Simulation summary

## Ca2FeSnO6 (P4/mmm), with the lattice vectors of Sr2FeSnO6
DFT-PBEsol results
average nearest-neighbour interatomic distance: 2.060 Å
avg. NN distance at the Ca site (12 neighbors): 2.793 Å

## Ag2Ga2Se3Te (P3m1)
PET-OMAD-S (machine-learned potential) results
remark: doubtful: it includes the strain energy of another functional's geometry
formation energy: 0.0 eV atom⁻¹